Simulation summary

LAK on r2SCAN geometries predicts that a Zn atom (bonded to 3 O at 1.85 to 1.91 Å) in InGaZnO₄ in a low-density amorphous state at 5.24 g/cm³ (defect-free, melt-quenched sample 1) (remark: such values missed their lab check; a learned potential made the glass) has a ⁶⁷Zn NQCC (C_Q) of 53.5 MHz.